DFT results

[PBE] tetragonal Ba3Ti2SnO9 (No. 123): electron effective mass = 0.67 m₀